Simulation summary

When IrAl2BiO8 [Cmmm] is calculated with r2SCAN, the E_f is -1.9 eV/atom.
When CuIn3 [P3m1] is calculated with PBEsol, the E_f is 0.1 eV/atom.